Compound  Symmetry  Case  Method  Result
SeTeZn2  R3m  +2% biaxial strain in the (0001) plane  DFT (PBEsol)  lowest optical phonon frequency at Γ (imaginary shown as negative) 45.70 cm-1
SrCaCd2  Amm2  -  DFT (PBEsol)  lowest optical phonon frequency at Γ (imaginary shown as negative) 68.10 cm-1; electron-phonon interaction constant lambda 0.457; electron mean free path (EMFP) at room temperature 4.942 nm
tantalum digermanide  P6222  at 10 GPa  HSE06 hybrid DFT  lowest optical phonon frequency at Γ (imaginary shown as negative) 72.76 cm-1
BaInPdZn  R3m  -  DFT-LDA  lowest optical phonon frequency at Γ (imaginary shown as negative) 68.35 cm-1
CoSi2WZr  I-4m2  -  DFT (PBEsol)  lowest optical phonon frequency at Γ (imaginary shown as negative) 101.3 cm-1
Ag2AuRbS2  C2/m  +1.6% biaxial strain in the (010) plane, other dimensions held  DFT (PBEsol)  lowest optical phonon frequency at Γ (imaginary shown as negative) 41.26 cm-1; mean electronic dielectric constant ε_∞ 5.396; long-wavelength index of refraction (isotropic average) 2.323
In2Ga2S3Se  Cm  +1% biaxial strain in the (100) plane  rVV10  lowest optical phonon frequency at Γ (imaginary shown as negative) 50.86 cm-1
Rh5Au  P4/mmm  -  DFT (PBEsol)  lowest optical phonon frequency at Γ (imaginary shown as negative) 76.93 cm-1
AlCuO6Sn2  R3  at 8 GPa  r2SCAN meta-GGA  lowest optical phonon frequency at Γ (imaginary shown as negative) 103.7 cm-1
AlGaPSb  Pmm2  +2% biaxial strain in the (010) plane  DFT (PBEsol)  lowest optical phonon frequency at Γ (imaginary shown as negative) 74.24 cm-1; orientation-averaged phonon thermal conductivity at room temperature 22.45 W/mK; κ_l,avg (300 K, no isotope scattering) 22.99 W/mK
Cu2MnSe4Si  I-42m  +1.6% biaxial strain in the (001) plane, other dimensions held  DFT (PBEsol)  lowest optical phonon frequency at Γ (imaginary shown as negative) 54.94 cm-1
Cu2HfZn  P4/mmm  -  PET-MAD-S 1.6 (machine-learned potential)  lowest optical phonon frequency at Γ (imaginary shown as negative) 83.61 cm-1
LaYPt2  Amm2  -0.8% biaxial strain in the (001) plane  HSE06 hybrid DFT  lowest optical phonon frequency at Γ (imaginary shown as negative) 68.12 cm-1
Au4ScY  C2/m  -  DFT (PBEsol)  lowest optical phonon frequency at Γ (imaginary shown as negative) 67.07 cm-1
GaInN2  P3m1  -  DFT (PBEsol)  lowest optical phonon frequency at Γ (imaginary shown as negative) 105.0 cm-1
Hg2MgS4Zn  R3m  -  r2SCAN meta-GGA  lowest optical phonon frequency at Γ (imaginary shown as negative) 21.39 cm-1